Formula  System  Method  Remark  Result
am-InGaZnO4  Zn atom (neighbours O at 1.99, 2.04, 2.04, 2.10 and 2.25 Å; nearest metal Zn at 2.83 Å; 3.84 Å from the defect) at an O vacancy (charge +1; the missing O was bonded to 1 In, 1 Ga and 2 Zn; nearest metals Zn at 1.6 Å, Ga at 1.9 Å, Zn at 2.3 Å, In at 3.0 Å and Ga at 3.2 Å)  r²SCAN  a learned potential made the glass; the structure isn't a minimum in HSE06; this form is never the stable one in HSE06  s-projected atomic spin population (PAW sphere) 0.003 electrons; p contribution to the atom's net spin in its projector augmented-wave (PAW) sphere 0.002 electrons; d spin density integrated over the atom's PAW sphere 0.001 electrons
hydroxylated α-cristobalite SiO2(101) with 4.9 single silanols per nm²  reaction O-Ru(EtCp)* + H2 → O-RuH* + EtCpH (co-reactant's ligand exchange; following O-H* + Ru(EtCp)(dmpd) → O-Ru(EtCp)* + Hdmpd; the grafted Ru is bonded to one O and one OH of the surface; dmpd = 2,4-dimethylpentadienyl), lateral cell area of 1.63 nm²  ωB97M-V//r2SCAN+rVV10  not checked against measurements; the reference surface relaxed to a lower form  E_ads of the unreacted molecule (negative = bound) -0.42 eV; E_rxn (separated products vs. separated reactants) 3.02 eV; best-site reaction energy including product desorption, from separated reactants to separated products (best of the sites found) 2.80 eV